Compound & Space group & System & Functional & Remark & Result \\
\hline
trigonal Pb$_3$ZnS$_2$Se$_2$ & P3m1 & - & vdW-DF & doubtful: it relaxed to a cell whose proportions differ from the given one's by over 8% & CBM effective mass 0.55 m_e \\
cubic HfPd$_7$ intermetallic & Fm$\bar{3}$m & at 3 GPa & DFT-r2SCAN & - & volume per atom 15.2 Å³/atom \\
tetragonal NiCuAl$_2$ intermetallic & P4/mmm & +1% biaxial strain in the (001) plane & PET-OMAD-S (machine-learned potential) & - & volume per atom 12.3 Å³/atom \\
rhombohedral MgAl$_2$GeO$_6$ & R$\bar{3}$ & - & r2SCAN+rVV10 & doubtful: it includes the strain energy of another functional's geometry & formation energy from the elements -2.87 eV/atom \\